DFT results

compound	case	theory	remark	result
the reaction CNH2* → NH2* + C* on Al-terminated Ni2Al3(10-11)	-	optB88-vdW//rev-vdW-DF2	the same calculation in rev-vdW-DF2 missed its lab check	E_TS − E_IS, with the adsorbed reactant as initial state 0.55 eV
elementary step Rh(cod)(ads) → Rh(ads) + cod(ads) on Rh(100)	cod: 1,5-cyclooctadiene	optB88-vdW//rev-vdW-DF2	the same calculation in rev-vdW-DF2 missed its lab check; the path may rise further; only an estimate, as no saddle converged	E_TS − E_IS, with the adsorbed reactant as initial state 1.50 eV
ring-opening step cyclo[CCCH2CHCCCHCH]* -> CCH2CHCCCHCHC* on the Ir(100) surface	-	RPBE//rev-vdW-DF2	-	E_TS − E_IS, with the adsorbed reactant as initial state 1.22 eV
dissociation of Al(CH3)2Cl* into Al(CH3)Cl* and CH3* on the Al/Sc-terminated Al3Sc(111) surface precovered with 10.3 Sc atoms per nm²	1.16 nm² cell	optB88-vdW//rev-vdW-DF2	the same calculation in rev-vdW-DF2 missed its lab check on clean surfaces' barriers; the surface itself rearranges; the program warned about an electronic state; an adsorbed state may be short-lived; it may split as it lands; the barrier may be too high, as the path starts above the reactants' lowest state	E_TS − E_IS, with the adsorbed reactant as initial state 0.71 eV
the reaction Ru(CH2CHCH2)2(cod)* → Ru(CH2CHCH2)(CH2CHCH)(cod)* + H* on Ru(0001) precovered with 1.9 CH2CHCH2 per nm²	1.59 nm² cell, cod: 1,5-cyclooctadiene	RPBE//rev-vdW-DF2	the reactant is unbound in this method, so this means little	E_TS − E_IS, with the adsorbed reactant as initial state 0.43 eV
C2H2* dissociating to CHC* + H* on Al/Cu-terminated θ-CuAl2(101)	-	optB88-vdW//rev-vdW-DF2	the same calculation in rev-vdW-DF2 missed its lab check	E_TS − E_IS, with the adsorbed reactant as initial state 1.80 eV; saddle-point energy with respect to the gaseous reactant -0.23 eV
the reaction cyclo[C(CC)CCHCHCH]* → cyclo[C(CC)CCCHCH]* + H* on Al/Ru-terminated RuAl(110)	-	optB88-vdW//rev-vdW-DF2	the same calculation in rev-vdW-DF2 missed its lab check	E_TS − E_IS, with the adsorbed reactant as initial state 1.00 eV
Mo(C6H6)* → Mo* + C6H6* on the Mo(321) surface	-	optB88-vdW//rev-vdW-DF2	the same calculation in rev-vdW-DF2 missed its lab check; an adsorbate's ring lies on the surface, and has nearly left its metal	E_TS − E_IS, with the adsorbed reactant as initial state 0.36 eV
the reaction HF* → F* + H* on Si-terminated tetragonal WSi2(112) precovered with 16.9 F per nm²	1.24 nm² cell	r2SCAN+rVV10//rev-vdW-DF2	the same calculation in rev-vdW-DF2 missed its lab check on clean surfaces' barriers; the surface itself rearranges; the layer has a lower arrangement that the search missed; may include a further rebuilding of the surface	E_TS − E_IS, with the adsorbed reactant as initial state 0.69 eV
the reaction CH3C(CH3)O* → CH3C(CH2)O* + H* on W(110)	-	optB88-vdW//rev-vdW-DF2	the same calculation in rev-vdW-DF2 missed its lab check	E_TS − E_IS, with the adsorbed reactant as initial state 0.57 eV; saddle-point energy with respect to the gaseous reactant -1.40 eV
CH3CH2CCHCHCHCH(ads) → CH3CH2CCHCCHCH(ads) + H(ads) on CoSi2(110) with mixed Co/Si termination	-	rev-vdW-DF2	this method missed its lab check	E_TS − E_IS, with the adsorbed reactant as initial state 0.48 eV
the reaction Ta((CH3)3CN)(N(CH3)2)(NH3)* → Ta((CH3)3CN)(N(CH3)2)(NH2)* + H* on N-terminated ε-TaN(10-11)	-	optB88-vdW//rev-vdW-DF2	the same calculation in rev-vdW-DF2 missed its lab check	E_TS − E_IS, with the adsorbed reactant as initial state 0.58 eV
the reaction Si2H6* → 2 SiH3* on Co/Si-terminated CoSi(100) precovered with 1.9 (Cp) per nm²	1.56 nm² cell	rev-vdW-DF2	this method missed its lab check on clean surfaces' barriers; it may split as it lands	E_TS − E_IS, with the adsorbed reactant as initial state 0.56 eV
fragmentation of surface-bound SiCl3CH3 into CH3 and SiCl3 adsorbates on NiSi(010) (Ni and Si in the terminating layer, unit cell edges b < a < c)	-	RPBE//rev-vdW-DF2	a lower path, on which other bonds change too, may exist; only an estimate, as no saddle converged; the reactant is unbound in this method, so this means little	E_TS − E_IS, with the adsorbed reactant as initial state 2.12 eV
*CHC → *C2 + *H on NiAl(100) (Al-terminated)	-	rev-vdW-DF2	this method missed its lab check	E_TS − E_IS, with the adsorbed reactant as initial state 1.21 eV
the reaction SiCl3I* → SiCl2I* + Cl* on Si/Ti-terminated C54-TiSi2(131) (axes a < b < c)	-	r2SCAN+rVV10//rev-vdW-DF2	the same calculation in rev-vdW-DF2 missed its lab check; an adsorbate has partly split; it probably has a faster way to split; further bonds break past the saddle	E_TS − E_IS, with the adsorbed reactant as initial state 0.11 eV